transition-state theory on optB88-vdW//r2SCAN+rVV10 (no better than guessing on published processes) predicts that the initial uptake of tetrakis(dimethylamido)molybdenum after the inhibitor aniline (100 Pa; a layer with a one-molecule gap in each cell wherever it stays) on adsorbate-free TiN(100) paired with non-crystalline SiO₂ bearing 4.1 OH per square nanometre (precursor partial pressure 10 Pa) (remark: r2SCAN+rVV10 missed its lab check on sticking probabilities; first steps on ideal surfaces, not a film's selectivity; one patch of a glass that a learned potential made; the slab has a lower form; this approach missed its lab check on selectivity; uptake on SiO2 may be too high; uptake on TiN(100) is rough) has a log10(rate on TiN(100) / rate on SiO₂) at 150 °C of -19.9, a log10(rate on TiN(100) / rate on SiO₂) at 250 °C of -18.1 and a log10(rate on TiN(100) / rate on SiO₂) at 350 °C of -16.9.